DFT results

formula; case; theory; remark; Ta 4f7/2 core-electron binding energy (CEBE) from EF on a scale anchored to one measured line [eV]
bare cubic TaN(100), distorted; "surface Ta atom (bonded to H and 5 N, and to Si of the adsorbate; 0.4 Å below the adsorbate-free surface's top heavy atom) beside reacted SiH3(NiPr2) (split into C6H16NSi (on N and Ta) and H (on Ta)), coverage 0.65 per nm²"; r²SCAN ΔSCF on r²SCAN+rVV10 geometries; "its lab check passed, but had no case like this; the thin slab distorts; the surface is metastable, as it has a lower form; the slab is probably too thin, so it may be 0.4 eV off; its calibration, in a metal, may not carry over; other products may be lower"; 23.70